Computed values

According to HSE06, a neutral missing La atom in AlAu2La2 (P4/mbm, no. 127) (30-site supercell) has a density of states within about 0.4 eV of the Fermi energy of 0.603 states/eV per atom.
According to HSEsol, the (001) surface of Y3Te2S2 (C2/m) (21.5 Å film) (remark: doubtful: it includes the strain energy of another functional's geometry) has a specific surface energy of 0.42 J m⁻².
At the PBEsol level, neutral Y on the Ni site (site 1 of 3) in AuNi4Y2As3 (P-4m2, no. 115) (supercell size: 30 atoms, reference: pure elements) shows a defect formation enthalpy ΔHf of 1.38 eV.
According to r²SCAN, a Cd atom occupying an Ag lattice site in Ga2AgPtSr (Cmme, no. 67) (1 out of 6) has a density of states within about 0.4 eV of the Fermi energy of 0.486 states/eV per atom.
According to HSE06, a neutral missing O atom (site 6 of 8) in Na2Te3Mo3O16 (C2, no. 5) (24-site supercell) (remark: doubtful: the result may have an error that comes from the set-up or the analysis) has a maximum site-projected spin moment of 0.509 Bohr magnetons.
At the r²SCAN level, a Co atom occupying a Fe lattice site in Ga5Fe (I4/mcm, no. 140) (1 out of 8) shows a substitutional energy of -0.50 eV.
According to r²SCAN, Al6Ti(100) surface (C2/m, no. 12) (14.2 Å thick film) has a density of states within about 0.2 eV of the Fermi energy of 0.495 states/eV per atom.
According to PET-OMAD-S (machine-learned potential), CuAl(010) surface (P21/m, no. 11) (6.0 Å thick film) (remark: doubtful) has a specific surface energy of 1.40 J m⁻².
At the r²SCAN level, the (101) surface of ZrTiPd (P4/mmm) (12.2 Å film) shows a specific surface energy of 2.04 J m⁻².
According to PET-OMat-S (machine-learned potential), a neutral missing Ni atom in NiRu3La2 (R-3m, no. 166) (supercell size: 24 atoms, reference: pure elements) has a defect formation enthalpy ΔHf of 1.34 eV.
According to PBEsol, a neutral missing Co atom (site 1 of 3) in Co5Ge (Cmmm, no. 65) (36-site supercell) has a density of states within about 0.4 eV of the Fermi energy of 1.222 states/eV per atom, a spin polarization around the Fermi energy of -44.64 %, a total spin moment per cell of 36.4 Bohr magnetons and a maximum site-projected spin moment of 1.450 Bohr magnetons.
According to HSE12s, a (11-20) slab of PbHfO3 (lead hafnium oxide) (R-3, no. 148) (5.6 Å thick film) has a valence band maximum below the vacuum level of 6.15 eV.